formula; symmetry; system; theory; remark; result
amorphous Si3N4 with 4.3 NH2 and 4.3 NH per nm²; -; "reaction [C5HF6O2]* + Ru(tmm)(CO)3 → [C5HF6O2]Ru(tmm)(CO)2* + CO (Ru(tmm)(CO)3 = tricarbonyl(trimethylenemethane)ruthenium) at a full inhibitor layer of hexafluoroacetylacetone (enol) (bound by Hhfac + NH2* → C5HO2F6* + NH3; 1.7 per nm²), less one molecule per cell,, 1.16 nm² cell"; r²SCAN+rVV10; "one patch of a glass that a learned potential made; the slab has a lower form"; "Bader net atomic charge of the reacting O at the saddle point -1.17 e; Bader net atomic charge of the reacting Ru at the saddle point 0.88 e; Bader net atomic charge of the reacting C at the saddle point 1.16 e"
3R-MoS2; R3m; interstitial P; DD-RSH-CAM; "a lower state may be missing; this method missed its lab check"; "acceptor ionization energy (0/−) 0.12 eV; (0/−) thermodynamic transition level below the conduction band edge 1.26 eV"